Calculations on the decomposition of surface-bound CHOH to surface-bound HCO and hydrogen adatom on Rh(211) with optB88-vdW//rev-vdW-DF2 (remark: the same calculation in rev-vdW-DF2 missed its lab check) yield an activation barrier from the adsorbed reactant of 0.68 eV.
Calculations on a freestanding 1.77 nm thick membrane with (110) surface orientation, made of Ir (Fm-3m, No. 225) (13 ML, T = 300 K, I ∥ [001]) with RPBE on rescaled r2SCAN geometries (remark: not checked against measurements) yield a ballistic conductance per width (Fermi level shifted by -0.2 eV) of 28.2 G₀/nm, a ballistic conductance per width (Fermi level shifted by -0.1 eV) of 27.1 G₀/nm, a ballistic conductance per width (Fermi level shifted by +0.1 eV) of 28.8 G₀/nm and a ballistic conductance per width (Fermi level shifted by +0.2 eV) of 30.2 G₀/nm.
Calculations on iridium cluster containing 5 atoms on alpha-cristobalite SiO2(101), single silanol density 4.9 per nm² (lowest total energy among the structures sampled, no cluster-surface reaction) with r2SCAN+rVV10 (remark: this method missed its lab check; may include a change of the surface itself; rests on an intact structure that is metastable against reacting with the surface) yield a binding energy per atom against isolated adatoms (positive if bound) of 2.70 eV, an energy to detach one atom as an isolated adatom of 3.20 eV, an energy per atom relative to the bulk metal of 3.56 eV, a binding energy per atom against free atoms (positive if bound) of 4.02 eV and an energy to split into adsorbed clusters of 3 and 2 atoms of 3.93 eV.
With r2SCAN+rVV10//PBE0-D3(BJ), we obtain for the gas-phase reaction Al(N(CH3)2)(C2H5)2 → AlH(N(CH3)2)(C2H5) + C2H4 (remark: the same calculation in ωB97M-V missed its lab check on main-group barriers) an activation enthalpy at 298 K (one step) of 141.4 kJ/mol.
Calculations on interstitial N next to interstitial O in 4H-SiC (P63mc) (4H polytype, charge -1, Cs symmetry, local vibrational mode: the 3rd highest of 5) with DFT-r2SCAN (remark: may lie within the host's longitudinal optical band) yield a harmonic wavenumber of 1013 cm-1, a harmonic wavenumber (¹⁵N in place of ¹⁴N at the defect's N) of 1008 cm-1, a harmonic wavenumber (¹⁸O in place of ¹⁶O at the defect's O) of 993 cm-1 and a harmonic wavenumber (¹³C in place of ¹²C at a C 1.42 Å from the defect's N) of 999 cm-1.
Calculations on a surface Ga atom (bonded to 3 O, and to C of the adsorbate; 1.9 Å below the adsorbate-free surface's top heavy atom) beside reacted AlMe3 (split into C2H6Al (on O) and CH3 (on Ga)) on amorphous InGaZnO4 surface at a coverage of 6.9 OH per nm² (at a coverage of 0.86/nm²) with r2SCAN ΔSCF on r2SCAN+rVV10 geometries (remark: its lab check passed, but had no case like this; one small patch, and a learned potential made the glass; the surface is metastable, as it has a lower form; other products may be lower) yield a core-level Ga 2p3/2 binding-energy shift (relative to the substrate's own line) of -0.11 eV, an initial-state part of the Ga 2p3/2 shift (relative to the substrate's own line) of -0.12 eV and a final-state (screening) part of the Ga 2p3/2 shift (relative to the substrate's own line) of 0.01 eV.
With PBEsol ΔSCF on r2SCAN+rVV10 geometries, we obtain for a Cl atom (in Cl2MoO; bonded to Mo) of the adsorbed product of the step MoO2Cl2 → MoOCl2* + O* on bare (0001)-oriented ruthenium surface (at a coverage of 0.99/nm²) (remark: not checked against measurements; the product may have lower forms) a core-level Cl 2p3/2 binding-energy shift (relative to Cl bonded to Mo in gaseous MoO2Cl2, after adding the adsorbate-free surface's work function) of -3.29 eV.
With r2SCAN on HSE06 geometries, we obtain for Au_Hf in m-HfO2 (charge -2, spin 1/2, about C1 symmetry, nucleus: Hf with 7 O at 1.99 to 2.27 Å, 3.66 Å from the atom with the most spin) (remark: hardly checked against measurements for such a metal; the isotropic part lacks core polarization) an isotropic ¹⁷⁷Hf hyperfine coupling a of 8.78 MHz and an axial ¹⁷⁷Hf hyperfine coupling b (A∥ = a + 2b) of 0.76 MHz.
With DFT-PBEsol, we obtain for wurtzite GaN with Gd on 16.7% of the cation sites ((0001) film at 0% biaxial strain, one quasi-random Ga40Gd8N48 cell) (remark: not checked against measurements) a lattice constant a of 3.293 Å and a lattice constant c of 5.270 Å.
With DFT (LDA), we obtain for wurtzite AlN alloyed with Mg and Zr at 8.33% and 8.33% of the cation sites, respectively (stress-free, one Al40Mg4Zr4N48 SQS, most favourable unconstrained ferroelectric reversal path identified in a cell of 48 f.u.) (remark: not checked against measurements) a switching barrier of 81.8 meV per formula unit.
With RPBE + defect scattering theory, we obtain for Al2Pt (Fm-3m, No. 225) (remark: not checked against measurements; this defect holds the excess only below a site fraction of about 6e-03 at 400 °C) a residual resistivity per at.% of excess Al (dilute limit, with interstitial Al as the compensating defect) of 8.70 μΩ cm.
Calculations on Au2Ca2Pb (P4/mbm, No. 127) (relaxed using the r2SCAN functional) with r2SCAN + spin-orbit coupling + Boltzmann transport with a constant mean free path (remark: the same calculation in r2SCAN missed its lab check; the mean Hall coefficient's sign depends on the scattering that is assumed) yield an apparent carrier density from the size of the mean Hall coefficient at 295 K of 47.9 ×10²² cm⁻³ and a Hall mobility at 295 K per nm of mean free path of 0.0708 cm²/(V s).
With binary-encounter-Bethe (BEB) theory on Hartree-Fock orbitals with an ωB97M-V threshold, we obtain for gaseous Pt(MeCp)Me2 (name: dimethyl(methylcyclopentadienyl)platinum) (remark: not checked against measurements; Hartree-Fock's electronic state may differ from DFT's) an electron-impact ionization rate coefficient (Maxwellian electrons, kT = 2 eV) of 9.8e-16 m³/s, an electron-impact ionization rate coefficient (Maxwellian electrons, kT = 3 eV) of 6.2e-15 m³/s, an electron-impact ionization rate coefficient (Maxwellian electrons, kT = 5 eV) of 3.6e-14 m³/s and an electron-impact ionization rate coefficient (Maxwellian electrons, kT = 10 eV) of 1.8e-13 m³/s.
Calculations on a nearest-neighbor Al_Ti–N_O pair in anatase O2Ti (I41/amd, No. 141) (most stable geometry for each charge state) with DFT-r2SCAN (remark: the pair may not be bound; not checked against measurements) yield a transition level above valence band (+1/-2) of 1.57 eV, a pressure coefficient of the transition level's height above the valence band (+1/-2) of -22 meV/GPa and a pressure coefficient of the transition level's depth below the conduction band (+1/-2) of 19 meV/GPa.
Calculations on a free-standing [110] nanowire (d = 1.32 nm) of CoSi2 (Fm-3m, No. 225) (modeled as a periodic Co14Si27 cell of 41 atoms) with DFT-r2SCAN (remark: magnetic here, unlike the bulk, perhaps spuriously) yield a mean change in bond length on relaxing from the ideal cut of -1.3 % and a largest distance between nuclei across the wire of 12.3 Å.
With PBEsol on HSE06 geometries, we obtain for the model's 3 Si atoms bonded to three Si and one N in the Si in a stack of (001)Si/Si3N4 structure (remark: atoms' shifts narrowly missed their lab check; one small model of the interface; the frozen core made Si's shifts 12% too large in test molecules) a mean initial-state Si 2p binding-energy shift (relative to the mean line inside the Si) of 0.26 eV, a lowest initial-state Si 2p binding-energy shift (relative to the mean line inside the Si) of 0.03 eV and a highest initial-state Si 2p binding-energy shift (relative to the mean line inside the Si) of 0.52 eV.
With r2SCAN+rVV10//rev-vdW-DF2, we obtain for the reaction Al(N(CH3)2)2(acac)* → Al(N(CH3)2)(acac)* + N(CH3)2* on Al/Ni-terminated NiAl(110) (acac: acetylacetonate) (remark: the same calculation in rev-vdW-DF2 missed its lab check) an activation barrier from the adsorbed reactant of 0.25 eV and an energy of the transition state relative to the gas-phase reactant of -2.00 eV.
With CCSD(T)//PBE0-D3(BJ), we obtain for the gas-phase reaction SbH2(OH) → SbH2 + OH (remark: not checked against measurements) a bond dissociation enthalpy at 298 K of 315.5 kJ/mol.
With DFT (LDA), we obtain for Ti-site co-substituted SrTiO3 perovskite (1 Zn + 2 Nb, 8-f.u. cell) (most stable configuration found, fully relaxed, P4 symmetry, pseudocubic a ≤ b ≤ c) (remark: not checked against measurements; functionals give different space groups; omits the quantum motion that keeps real SrTiO3 non-polar; includes local shifts around the defects) a mean polar displacement of Ti along a of 0.000 Å, a mean polar displacement of Ti along b of 0.000 Å and a mean polar displacement of Ti along c of 0.043 Å.
Calculations on gaseous TeOCl (name: chlorooxotellurium) with ωB97M-V//ωB97X-D3(BJ) (remark: not checked against measurements) yield a vertical ionization energy of 9.30 eV, an adiabatic ionization energy of 9.21 eV and a vertical electron affinity of 2.00 eV.
Calculations on aniline adsorbed on bare β-Si3N4(0001) (0.67 intact molecules per nm²) with r2SCAN+rVV10 (remark: not checked against measurements; the surface is metastable, as it has a lower form) yield an adsorption energy (negative if bound) of -4.16 eV.
Calculations on [Mn(C6H5O7)(H2O)4]⁻(aq) (octahedral, sextet, ligand bound by 2 carboxyl O, protonated at alcohol O; ligand, in any protonation state: citrate) with B3LYP-D4/C-PCM with no outer waters yield a O-H bond length of the most positive H of 0.971 Å, a zero-point energy of 564.4 kJ/mol and a coordination number of Mn of 6.
With DFT-PBEsol, we obtain for randomly placed Ca vacancies in Al4Ca (I4/mmm) (6.0 per 100 lattice sites, or 30% of the Ca sites) (remark: a cell changed shape, which a film might not allow) a density of states at the Fermi level of 0.30 states/(eV atom).
Calculations on the decomposition PtCl2(CO)* → PtCl(CO)* + Cl* over Si-terminated PtSi(011), indexed with b < a < c with harmonic transition-state theory on optB88-vdW//rev-vdW-DF2 (remark: the same calculation in rev-vdW-DF2 missed its lab check on barriers; the saddle is mainly another motion than the bond's breaking; further bonds break past the saddle) yield a log10 of the forward rate constant in s⁻¹ (200 °C) of 12.3, a log10 of the forward rate constant in s⁻¹ (300 °C) of 12.3, a log10 of the forward rate constant in s⁻¹ (400 °C) of 12.3 and a log10 of the backward rate constant in s⁻¹ (300 °C, per site at unit coverages) of 1.8.